First-principles data

Formula  Space group  Case  Theory  Remark  Ideal tensile strength (first peak of the true stress) [GPa]
CdS  P63mc  wurtzite structure, in tension along [0001], other stresses relaxed  RPBE  the same calculation in r2SCAN missed its lab check  6.62